Computed values

We ran r2SCAN+rVV10 on Pd(111) slab, initially bare, with O surface coverage of 11.4 atoms per square nanometre (0.79 nm^2 surface supercell) (remark: a rebuilt layer, which a real surface needn't reach; from a provisional projection; its electronic state is in doubt; r2SCAN+rVV10's magnetism here may be an artefact) and found that its mean O-Pd ICOHP for added O bonded to 3 Pd is -3.16 eV and its average O–Pd ICOBI of added O atoms coordinated to 3 Pd is 0.44.